{"compound": "interstitial H in amorphous InGaZnO4 of low density (4.75 g/cm³)", "system": "mean over samples, Fermi level at the conduction band minimum, against ½H2", "method": "r2SCAN meta-GGA", "remark": "a learned potential made the glass; not checked against measurements", "formation energy E^f[X^q] of the lowest-energy site, q = +1 [eV]": -1.13, "formation energy at the energetically preferred site for net charge -1, taking only the hydride form for the -1 state [eV]": 0.29}
{"compound": "a-Ga2O3:H_i", "system": "180-atom sample no. 6, Fermi level at the conduction band minimum, against ½H2", "method": "DD-PBE0", "remark": "a learned potential made the glass; not checked against measurements; includes a lasting rearrangement of the glass", "formation energy of a hydroxyl with two nearby trapped electrons at the most stable site in charge state -1 [eV]": -0.66}
{"compound": "a-In-Ga-Zn-O (In:Ga:Zn = 3:2:1) containing an H_i defect", "system": "174-atom sample no. 1, Fermi level at the conduction band minimum, against ½H2", "method": "HISS", "remark": "a learned potential made the glass; not checked against measurements; includes a lasting rearrangement of the glass", "formation energy of a hydroxyl with two nearby trapped electrons at the most stable site in charge state -1 [eV]": -0.29}
{"compound": "oxygen vacancy (V_O) in amorphous indium zinc oxide with In:Zn = 1:3", "system": "153-atom sample no. 7, Fermi level at the conduction band minimum, against ½O2", "method": "HISS", "remark": "a learned potential made the glass; not checked against measurements", "formation energy E^f[X^q] of the lowest-energy site, q = +2 [eV]": 1.99, "formation energy E^f[X^q] of the lowest-energy site, q = 0 [eV]": 2.06}